compound	space group	theory	remark	magnetic moment per atom [μB per atom]
Pu6ZrO12	R-3	DFT (r2SCAN)	-	1.47
Zr4Ga3C6	P63/mmc	DFT (r2SCAN)	-	0.00
CsTaN2	I-42d	DFT (r2SCAN)	-	0.00
Ce2InO2	I4/mmm	DFT (r2SCAN)	-	0.00
HfTa5Nb6	Immm	DFT (r2SCAN)	-	0.00
ZnInAlO4	Imma	DFT (r2SCAN)	-	0.00
Ag2CdSnTeSe3	Cm	r2SCAN+rVV10	-	0.00
NaCl-type CaTe	-	HSEsol	-	0.00
Ba15Cu8MnO24	P1	r2SCAN+U	-	0.00
Mg7Cd16Zn8VSe32	P1	r2SCAN+rVV10	the magnetic order is undecided	0.05
Cu2MoO4	I41/amd	HSEsol	-	0.00
ordered Sr0.25Ca0.75O	Pm-3m	r2SCAN0	-	0.00